Computed values

Q: What does DFT-PBEsol give for a sheet of In6Se5S (-2% uniaxial strain along a shortest lattice vector) (remark: doubtful)?
A: The electron affinity is 4.33 eV.

Task: estimate the HSEsol result for a nanosheet of ZrSSe (at the lattice parameters of SnSSe).
Answer: electron affinity 5.13 eV

Task: estimate the DFT (LDA) result for a sheet of CdNi2Br6 (+1% uniaxial strain in its plane, at right angles to a shortest lattice vector).
Answer: electron affinity 5.41 eV

Q: What does rSCAN give for a nanosheet of stannous selenide?
A: The electron affinity is 3.32 eV.

Q: What does DFT-PBE give for a nanosheet of gallium monoselenide?
A: The electron affinity is 4.00 eV.

Q: What does HSE06@PBE give for a nanosheet of stannous sulfide?
A: The electron affinity is 2.86 eV.

Q: What does r²SCAN+D4 give for a nanosheet of diantimony tritelluride?
A: The electron affinity is 4.18 eV.

Q: What does DFT-PBE give for a nanosheet of GaSb3SeTe5 (remark: doubtful)?
A: The electron affinity is 4.62 eV.

Task: estimate the DFT-PBE result for a nanosheet of AlBP2.
Answer: electron affinity 3.61 eV

Task: estimate the DFT (r2SCAN) result for a nanosheet of GaSnSbS4 (remark: doubtful).
Answer: electron affinity 4.60 eV

Q: What does PBE0@PBE give for a nanosheet of Ga3TeSeS (biaxially strained in plane by +0.75%)?
A: The electron affinity is 3.36 eV.

Task: estimate the DFT (r2SCAN) result for a nanosheet of W3S4Se2 (biaxially strained in plane by +1.2%) (remark: doubtful).
Answer: electron affinity 3.84 eV

Task: estimate the DFT (r2SCAN) result for a nanosheet of In2TeSe (remark: doubtful).
Answer: electron affinity 4.08 eV

Task: estimate the rVV10 result for a nanosheet of TeMoO6 (at the lattice parameters of WMoO6) (remark: doubtful).
Answer: electron affinity 8.19 eV

Q: What does DFT-PBE give for a sheet of GaS (on the lattice of GaSe)?
A: The electron affinity is 4.74 eV.

Q: What does LAK give for a nanosheet of MoSeTe (biaxially strained in plane by +0.5%) (remark: doubtful)?
A: The electron affinity is 4.49 eV.

Task: estimate the DFT (LDA) result for a sheet of SnPbSSe (+1.5% biaxial strain in its plane) (remark: doubtful).
Answer: electron affinity 3.73 eV

Task: estimate the DFT-PBE result for a sheet of WMoO6 (remark: doubtful).
Answer: electron affinity 6.88 eV

Task: estimate the DFT-PBEsol result for a nanosheet of germanium monophosphide.
Answer: electron affinity 4.04 eV

Task: estimate the DFT-PBE result for a nanosheet of In2ScSbSe2Te4 (remark: doubtful).
Answer: electron affinity 5.24 eV

Q: What does DFT-PBEsol give for a nanosheet of As4Se3S3 (+4% uniaxial strain along the shortest lattice vector) (remark: doubtful)?
A: The electron affinity is 3.68 eV.

Q: What does DFT (r2SCAN) give for a sheet of TiPtSe2Te2 (+4% uniaxial strain along a shortest lattice vector) (remark: doubtful)?
A: The electron affinity is 4.49 eV.

Q: What does DFT-PBE give for a nanosheet of Bi3SbTe6 (+1.2% uniaxial strain along the shortest lattice vector)?
A: The electron affinity is 4.53 eV.

Task: estimate the DFT-PBE result for a nanosheet of HfSn3Se6S2 (biaxially strained in plane by -0.75%).
Answer: electron affinity 5.59 eV

Task: estimate the revPBE result for a sheet of MoO2.
Answer: electron affinity 5.74 eV

Task: estimate the HSE06@PBE result for a sheet of WMoS4 (on the lattice of WMoSe4).
Answer: electron affinity 4.41 eV

Task: estimate the DFT-PBE result for a nanosheet of In6TeSSe4 (remark: doubtful).
Answer: electron affinity 4.40 eV

Q: What does hybrid DFT (HSE06) give for a nanosheet of diarsenic tritelluride (+1.5% uniaxial strain along the shortest lattice vector)?
A: The electron affinity is 4.11 eV.

Q: What does hybrid DFT (HSE06) give for a nanosheet of MnBi2Te4?
A: The electron affinity is 3.77 eV.

Task: estimate the DFT (LDA) result for a nanosheet of Ge2SSe (biaxially strained in plane by +2.4%).
Answer: electron affinity 3.64 eV

Task: estimate the MS2 result for a nanosheet of Ga2SeS (biaxially strained in plane by +1.5%) (remark: doubtful).
Answer: electron affinity 3.66 eV

Q: What does PW91 give for a sheet of MoTe2?
A: The electron affinity is 3.89 eV.